DFT results

At the r2SCAN+rVV10 level, Mo(CO)6 on pristine freestanding graphene (adsorbed without dissociation, 0.77/nm²) shows a slab deformation energy of 0.00 eV, an adsorbate deformation energy of 0.01 eV, an interaction energy of adsorbate and substrate frozen in their adsorbed geometries of -0.42 eV and a non-local dispersion part of the adsorption energy of -0.30 eV.
According to r2SCAN+rVV10, acetone adsorbed on Ir(111), with a quarter layer of O in fcc hollows (2×2) (adsorbed without dissociation, 0.98/nm²) has a slab deformation energy of 0.08 eV, an adsorbate deformation energy of 0.11 eV, an interaction energy of adsorbate and substrate frozen in their adsorbed geometries of -1.34 eV and a non-local dispersion part of the adsorption energy of -0.39 eV.
At the r2SCAN+rVV10 level, GaCl3/anatase-TiO2(101), clean surface (adsorbed without dissociation, 0.86/nm²) shows a slab deformation energy of 0.81 eV, an adsorbate deformation energy of 0.76 eV, an interaction energy of adsorbate and substrate frozen in their adsorbed geometries of -3.80 eV, a non-local dispersion part of the adsorption energy of -0.42 eV, a ΔZPE of adsorption of 0.03 eV and a highest harmonic vibrational frequency of the adsorbate of 427 cm⁻¹.
According to r2SCAN+rVV10, the MoOCl4/amorphous SiO2 adsorption system, dried surface with strained, exposed silicon and 1.4 free OH per nm² (adsorbed without dissociation, 0.69/nm²) (remark: one small patch, and a learned potential made the glass; the surface is metastable, as it has a lower form; at best metastable, as a reacted form is lower in r2SCAN+rVV10) has a slab deformation energy of 1.30 eV, an adsorbate deformation energy of 0.67 eV, an interaction energy of adsorbate and substrate frozen in their adsorbed geometries of -2.85 eV, a non-local dispersion part of the adsorption energy of -0.40 eV, a ΔZPE of adsorption of 0.03 eV and a highest harmonic vibrational frequency of the adsorbate of 1033 cm⁻¹.
At the r2SCAN+rVV10 level, CO2 on fluorinated monoclinic HfO2(-111) with 18.3 F/nm² (adsorbed without dissociation, 0.76/nm²) (remark: the surface is metastable, as it has a lower form) shows a slab deformation energy of 0.16 eV, an adsorbate deformation energy of 0.01 eV, an interaction energy of adsorbate and substrate frozen in their adsorbed geometries of -0.54 eV, a non-local dispersion part of the adsorption energy of -0.20 eV, a ΔZPE of adsorption of 0.03 eV and a highest harmonic vibrational frequency of the adsorbate of 2422 cm⁻¹.
At the r2SCAN+rVV10 level, pyridine adsorbed on bare In0.5Ga0.5As(110) (adsorbed without dissociation, 0.69/nm²) (remark: the alloy is an ordered stand-in) shows a slab deformation energy of 0.21 eV, an adsorbate deformation energy of 0.02 eV, an interaction energy of adsorbate and substrate frozen in their adsorbed geometries of -1.55 eV and a non-local dispersion part of the adsorption energy of -0.32 eV.
At the r2SCAN+rVV10 level, AlN(10-10) with one OH on each top Al and one H on each top N, with adsorbed NH3 (adsorbed without dissociation, 1.08/nm²) (remark: the surface is metastable, as it has a lower form) shows a slab deformation energy of 0.17 eV, an adsorbate deformation energy of 0.00 eV, an interaction energy of adsorbate and substrate frozen in their adsorbed geometries of -0.66 eV, a non-local dispersion part of the adsorption energy of -0.11 eV, a ΔZPE of adsorption of 0.08 eV and a highest harmonic vibrational frequency of the adsorbate of 3580 cm⁻¹.
At the r2SCAN+rVV10 level, Si2Cl6 adsorption complex on hydroxylated rutile SnO2(110) (4.7 terminal OH/nm², 4.7 bridging OH/nm²) (adsorbed without dissociation, 0.78/nm²) (remark: at best metastable, as a reacted form is lower in r2SCAN+rVV10) shows a slab deformation energy of 0.04 eV, an adsorbate deformation energy of 0.10 eV, an interaction energy of adsorbate and substrate frozen in their adsorbed geometries of -0.77 eV and a non-local dispersion part of the adsorption energy of -0.49 eV.
According to r2SCAN+rVV10, trimethylsilyl chloride on clean Cu(100) (adsorbed without dissociation, 0.99/nm²) has a slab deformation energy of 0.02 eV, an adsorbate deformation energy of 0.03 eV, an interaction energy of adsorbate and substrate frozen in their adsorbed geometries of -0.70 eV and a non-local dispersion part of the adsorption energy of -0.38 eV.
According to r2SCAN+rVV10, SiH3(NiPr2) adsorbed on bare NiSi(010), in the setting Pnma, whose b is the shortest axis (coverage 0.89 per nm², intact) (remark: the thin slab distorts; the surface is metastable, as it has a lower form) has a slab deformation energy of 0.41 eV, an adsorbate deformation energy of 1.99 eV, an interaction energy of adsorbate and substrate frozen in their adsorbed geometries of -4.18 eV and a non-local dispersion part of the adsorption energy of -0.75 eV.
According to r2SCAN+rVV10, HNEt2 adsorbed on bare monoclinic ZrO2(-111) (adsorbed without dissociation, 0.75/nm²) has a slab deformation energy of 0.20 eV, an adsorbate deformation energy of 0.16 eV, an interaction energy of adsorbate and substrate frozen in their adsorbed geometries of -1.91 eV and a non-local dispersion part of the adsorption energy of -0.44 eV.
According to r2SCAN+rVV10, SiH(NMe2)3 adsorbed on fluorinated α-Al2O3(0001), with 15.3 bridging F per nm² (adsorbed without dissociation, 0.73/nm²) has a slab deformation energy of 0.00 eV, an adsorbate deformation energy of 0.01 eV, an interaction energy of adsorbate and substrate frozen in their adsorbed geometries of -0.50 eV and a non-local dispersion part of the adsorption energy of -0.42 eV.